Task: estimate the HSE06 result for an O vacancy with 2 H atoms added near the interface between Al₂O₃ and GaN(0001) (a-Al₂O₃/GaN(0001) Ga-face, interface 1, 0.8 Å into the a-Al₂O₃) (remark: one site in one model; a metastable level; the passivant doesn't stay bonded at the defect; a nearby site is lower; a lower state of another sort isn't counted; this method missed its lab check).
Answer: transition level above valence band of GaN (+4/+3) 1.52 eV

Task: estimate the HISS result for an N vacancy near the interface of SiO2 on the polar faces of GaN (3.2 Å into the GaN from interface 2, the N face, (000-1), of GaN against SiO2, at a site bonded to 4 Ga) (remark: one site in one model; a metastable level in HSE06; the same calculation in HSE06 missed its lab check).
Answer: transition level above valence band of GaN (+1/0) 3.52 eV and transition level above valence band of GaN (0/-1) 3.39 eV

Task: estimate the HSE06 result for Si on Ga's site with added H near the interface of Si3N4 on the polar faces of GaN (0.8 Å into the GaN from interface 1, the Ga face, (0001), of GaN against Si3N4) (remark: one site in one model; a metastable level; this method missed its lab check).
Answer: transition level above valence band of GaN (+1/0) 1.52 eV

Q: What does HISS give for vacant Ga site near the interface of pseudomorphic Al₀.₅Ga₀.₅N on GaN(0001) (1.0-Å depth in Al₀.₅Ga₀.₅N relative to interface 2, where Al₀.₅Ga₀.₅N meets the (0001̄) N-face of GaN, 4 bonds to N) (remark: one site in one model; a metastable level in HSE06; the defect moves or rebonds away from this site; a broken-symmetry spin state; the same calculation in HSE06 missed its lab check)?
A: The transition level above valence band of GaN (+2/+1) is 0.02 eV.